Calculations on clean monoclinic WO$_{3}$(001) substrate after OH adsorption (undissociated, 0.92 molecules/nm²) with r2SCAN+rVV10 yield a shortest bond from adsorbate O to surface W of 2.19 Å, a shortest hydrogen bond (O-H···O, from the adsorbate's H to the acceptor) of 1.89 Å and a largest change in O-H bond length on adsorption of 0.015 Å. With r2SCAN+rVV10, we obtain for EtOH adsorbed on bare WC(0001), ending in W (coverage 1.14 per nm², intact) a shortest bond from adsorbate O to surface W of 2.25 Å and a largest change in C-O bond length on adsorption of 0.025 Å.